Simulation summary

Compound, Symmetry, System, Functional, Result
IrLuSi3, I4mm, -, rev-vdW-DF2, density of electronic states g(E) within roughly 0.2 eV on either side of the Fermi level 0.263 states/eV per atom
TiRh4Zn2Mg, P4/mmm, on the lattice of TiRh4Zn2Al, r2SCAN+D3(BJ), density of electronic states g(E) within roughly 0.2 eV on either side of the Fermi level 0.338 states/eV per atom
ordered Mg0.75Zn0.25O, Pm-3m, at 5 GPa, r²SCAN, cell length a 4.181 Å; ρ 4.597 g/cm^3; mean nearest-neighbour distance 2.090 Å; minimum distance from Mg to its nearest neighbors 2.090 Å; longest Mg bond length in the first coordination shell 2.090 Å; ΔV/V0 -2.654 %
NbTa2CN2, Ama2, -, HISS+SOC, calculated band gap 0.00 eV